Calculated properties

alpha-quartz SiO2 (P3221), C on Si's site next to F on O's site, in its lowest form at each charge by DFT-HSE06 (remark: depends on the cell's size; not checked against measurements) => lowest principal value of the defect elastic dipole, q = -1, Fermi energy at the valence-band maximum (expansion positive) -17.5 eV, second-largest principal value of the elastic dipole tensor Pij at q = -1 with the Fermi level at the valence band edge (positive sign for expansion) -6.6 eV, largest principal value of the elastic dipole tensor in charge state -1 with the Fermi level at the VBM (positive for lattice expansion) 1.1 eV
tantalum as an impurity at the Σ = 11 (113) symmetrical tilt boundary about [1-10] in b.c.c. molybdenum, solute in place of Mo, solute density per area 1.01 nm⁻² by LAK + Landauer transport (remark: the same calculation in r2SCAN missed its lab check on pure metals' clean boundaries; may not be converged) => solute-induced increase in specific grain boundary resistance -0.001 fΩ m², areal resistance 0.909 fΩ m², mean reflection coefficient for electrons 51.6 %, ballistic Landauer conductance per unit area 0.5683 ×10¹⁵ S/m²
a-Si3N4 surface bearing 4.3 NH2 groups and 4.3 NH groups per nm², reaction N-H* + MoO2Cl2 → N-MoO2Cl* + HCl at a full inhibitor layer of CF3C2H4SH (bound by CF3C2H4SH + NH2* → C3H4SF3* + NH3; 3.4 per nm²), 10 Pa gas pressure, 1.16 nm² cell by transition-state theory on HSE06-D3(BJ)//r2SCAN+rVV10 (remark: not checked against measurements; an unconfirmed saddle; its edge-sharing tetrahedra may be unusually reactive; one patch of a glass that a learned potential made; the separated products may be too high; the slab has a lower form; with estimated vibrations) => base-10 logarithm of the per-site net rate in s⁻¹ at 250 °C, assuming no competing reactions -8.8, base-10 logarithm of the per-site net rate in s⁻¹ at 400 °C, assuming no competing reactions -6.9, base-10 logarithm of the per-site net rate in s⁻¹ at 550 °C, assuming no competing reactions -5.6
defect complex of an oxygen vacancy and an added sulfur atom near the a-Al2O3/a-InGaZn4O7 heterointerface, z = 0.1 Å into amorphous Al2O3, with z = 0 at interface 1 by DFT-r2SCAN (remark: one site in one model; includes a wider rearrangement of the stack; not checked against measurements) => Eb(S) at constant q = 0 (vs. free S atom, Eb > 0 means bound) 5.00 eV
zinc-blende Si0.5Ge0.5, P-O pair (P_{Ge}–O_{i}), an ordered alloy, charge -1, atom: Si with 1 O at 1.72 Å, 1 P at 2.39 Å and 3 Ge at 2.41 to 2.59 Å, 1.7 Å from the defect by PBEsol ΔSCF on r2SCAN geometries (remark: such values missed their lab check; one k-point can split like atoms by about 0.3 eV; the frozen core may make Si's shifts 10 to 20% too large; less sure, as charge may have moved towards the hole) => Si 2p core-level shift relative to the perfect crystal 0.34 eV
the gas-phase dissociative ionization e⁻ + IrCp → Ir + Cp⁺ + 2 e⁻ by PBE0-D3(BJ)//ωB97X-D3(BJ) (remark: not checked against measurements; includes a large, rough spin-orbit shift) => Eth (thermochemical, 0 K) 11.15 eV
otherwise H-covered 4H-SiC(000-1) with bilayer steps, reaction H(g) + Cl* → HCl(g) (abstraction by a radical) at a surface Si atom at a step's edge, a neighbouring Si bears H, 2.62 nm² cell by RPBE//r2SCAN+rVV10 (remark: not checked against measurements) => reactant adsorption energy (negative if bound) 0.09 eV, reaction energy after desorption of the gaseous product, relative to the separated reactants -0.23 eV, energy change from separated reactants to products still adsorbed on the surface -0.17 eV, product desorption energy -0.06 eV
clean Cu(100) surface, recoil ejection of Cu from the surface, Cu PKA (outermost, 8 Cu–Cu bonds to the surface), E_PKA = 5.133 eV at 0° to the outward normal, 1.01 nm² cell, 0 K, 1 trajectory by r2SCAN molecular dynamics (remark: may be off, as the trajectory didn't conserve energy well) => potential energy change at 14.52 fs 0.52 eV, potential energy change at 26.84 fs 1.22 eV, potential energy change at 43.21 fs 2.08 eV, potential energy change at 61.96 fs 2.90 eV, potential energy change at 80.26 fs 3.49 eV, potential energy change at 106.56 fs 4.10 eV
adsorbate-free m-ZrO2(-111), ligand transfer O* + CCl4 → O-CCl3* + Cl*, which hands Cl to a top Zr atom (originally bonded to 6 O), in-plane supercell area: 1.33 nm2 by HSE06-D3(BJ)//r2SCAN+rVV10 (remark: not checked against measurements; the barrier may be largely the molecule's release from another site; the ligand ends on another atom; the saddle may be that of another motion) => energy barrier from the adsorbed state 1.76 eV, TS energy relative to separated reactants 0.88 eV, energy barrier for the back reaction 4.26 eV, effective activation energy Ea,eff (largest uphill climb from any state to a later one) 1.76 eV
hydroxylated (0001) surface of wurtzite ZnO with 5.6 bridging OH groups per nm², surface Zn atom (bonded to 3 O, and to N of the adsorbate; 1.1 Å below the adsorbate-free surface's top heavy atom) beside the adsorbed product of the step OH* + aniline → NHPh* + H2O, adsorbed at an areal density of 0.92/nm² by r2SCAN ΔSCF on r2SCAN+rVV10 geometries (remark: the slab has an unscreened polarization field; the slab's own field lowers the top's lines by roughly 0.2 eV against the substrate's; the product may have lower forms) => ΔEB(Zn 2p3/2) relative to the substrate line 0.17 eV, initial-state contribution to the Zn 2p3/2 core-level shift relative to the substrate peak 0.16 eV
clean Rh(111) surface, P atom (bonded to 3 Rh of the surface) of reacted PCl3 (split into P (on Rh) and 3 × Cl (on Rh)), adsorbed at an areal density of 1.01/nm² by RPBE ΔSCF on r2SCAN+rVV10 geometries (remark: its lab check passed, but had no case like this; other products may be lower) => phosphorus 2p3/2 electron binding energy below the Fermi level after calibration against a single experimental peak 128.59 eV
elementary step CHCHCH(O)CHCCC* + * → CCHCH(O)CHCCC* + H* on Ru(10-11) by optB88-vdW//rev-vdW-DF2 (remark: the same calculation in rev-vdW-DF2 missed its lab check) => activation energy from the adsorbed reactant 0.22 eV
β-ZrF4(100), reaction Zr(acac)4* → Zr vacancy + Zr(acac)4(g) at a top Zr atom (originally bonded to 6 F), 1.54 nm² cell by ωB97M-V//r2SCAN+rVV10 (remark: not checked against measurements; a state may be metastable; crowded by its periodic images) => desorption energy of the volatile etch product 4.15 eV
reaction Ir(EtCp)(cod)* + H* → Ir(cod)* + EtCpH* on Si-terminated IrSi(011) (axes b < a < c), EtCpH: 1-ethylcyclopentadiene, cod: 1,5-cyclooctadiene by RPBE//rev-vdW-DF2 (remark: the path may rise further; the barrier may be far too high, as the path may not begin at the reactant's lowest pose; only an estimate, as no saddle converged) => reaction barrier referenced to the separately adsorbed reactants 1.73 eV
anatase TiO2 supercell of 12 formula units with 2 Ti replaced by Bi and 1 O vacancy, most favorable arrangement found, P1 symmetry, no external stress by r2SCAN+rVV10 (remark: not checked against measurements; the anatase cell is partly reconstructed) => VBM O fraction 0.70, VBM Bi fraction 0.21, VBM Ti fraction 0.09, Ti weight at the conduction band minimum (CBM) 0.94, O weight at the conduction band minimum (CBM) 0.05
gaseous Nb(NtBu)H3, name: (tert-butylimido)trihydridoniobium by PBE0-D3(BJ)//ωB97X-D3(BJ) (remark: not checked against measurements) => vertical IP 9.56 eV, adiabatic ionization potential with rearrangement of the cation 7.41 eV, vertical first electron affinity 0.53 eV, adiabatic EA 0.99 eV, anion vertical electron detachment energy (VEDE) 1.36 eV
amorphous InGaZnO4 (cooled at 270 K/ps), O atom (bonded to 1 In, 1 Ga and 2 Zn; 3.09 Å from the defect) at an O vacancy (charge +2; the missing O was bonded to 3 In; nearest metals In at 2.3 Å, In at 2.5 Å, In at 2.7 Å, In at 3.2 Å and Ga at 3.5 Å) by HSE06 on r2SCAN geometries (remark: such values missed their lab check; a learned potential made the glass) => ¹⁷O quadrupole coupling C_Q (eQV_zz/h) -3.39 MHz
amorphous In-Ga-Zn-O (In:Ga:Zn = 10:1:1), Ga atom (bonded to 4 O; 3.41 Å from the defect) at an O vacancy (charge 0; the missing O was bonded to 4 In; nearest metals In at 1.7 Å, In at 2.3 Å, In at 2.6 Å, In at 2.7 Å and Ga at 3.4 Å) by DFT-r2SCAN (remark: not checked against measurements; a learned potential made the glass; it may ionize in a larger cell; with the core hole its sign may differ) => initial-state Ga 1s core-level binding energy shift relative to the Ga average in the defect-free film 0.04 eV, change in the atom's initial-state Ga 1s binding energy on introducing the defect -0.01 eV
TaSi2 (P6222), free-standing [2-1-10] nanowire (d = 0.48 nm), 6-atom Ta2Si4 repeat unit, axial transport at 300 K by PBEsol + non-self-consistent spin-orbit coupling on rescaled r2SCAN geometries (remark: not checked against measurements; partly reconstructed from the ideal cut) => Sharvin conductance at a Fermi-level offset of -0.2 eV 0.999 G₀, Sharvin conductance at a Fermi-level offset of -0.1 eV 0.976 G₀, Sharvin conductance at a Fermi-level offset of +0.1 eV 2.36 G₀, Sharvin conductance at a Fermi-level offset of +0.2 eV 2.98 G₀
diamond cubic Si, Sb-C pair (Sb_{Si}–C_{i}), charge 0, spin 1/2, about Cs symmetry, nucleus: Si with 1 C at 1.77 Å and 2 Si at 2.29 Å, with the most spin by r2SCAN on HSE06 geometries => local spin population from Voronoi analysis 0.373 electrons
homogeneous gas-phase protolytic reaction between TaF5 and HCOOH producing Ta(HCOO)F4 and HF by transition-state theory with Eckart tunneling on PW6B95-D3(BJ)//ωB97X-D3(BJ) (remark: the same calculation in ωB97M-V missed its lab check on rates; overstated, as the saddle lies below the reactants) => log10 rate constant (cm3 molecule-1 s-1, 100 °C, high-P limit) -14.2, log10 rate constant (cm3 molecule-1 s-1, 200 °C, high-P limit) -14.3, log10 rate constant (cm3 molecule-1 s-1, 300 °C, high-P limit) -14.3, log10 rate constant (cm3 molecule-1 s-1, 400 °C, high-P limit) -14.3
GaN(0001), with three Cl for every four top Ga atoms, reaction Ga(hfac)* + Cl* + Hhfac(g) → Ga(hfac)2* + HCl(g) at a top Ga atom (originally bonded to 3 N and 2 Cl), in-plane supercell area: 1.05 nm2 by rev-vdW-DF2//r2SCAN+rVV10 (remark: not checked against measurements; a state may be metastable; crowded by its periodic images; the polar slab has an unscreened field) => reaction energy of ligand uptake 2.69 eV
NH3 adsorbed on fluorinated α-Al2O3(1-102), with 8.2 terminal F and 8.2 bridging F per nm², coverage 0.82 per nm², intact by HSE06-D3//r2SCAN+rVV10 (remark: not checked against measurements; the surface is metastable, as it has a lower form; a bond of the surface opens) => adsorption energy (negative if bound) -1.51 eV
wurtzite CoO(0001) with 5.7 bridging OH per nm² (a model of cobalt's native oxide), full inhibitor layer of aniline (bound by aniline + OH* → C6H6N* + H2O), 1.40 nm² cell, 3.6 molecules per nm² by rev-vdW-DF2//r2SCAN+rVV10 (remark: r2SCAN+rVV10 missed its lab check on layers' densities and losses; the layer with a gap isn't in its best packing; this method nearly closes the oxide's gap) => adsorption reaction energy of the weakest-bound molecule in the layer (negative = exothermic) -0.18 eV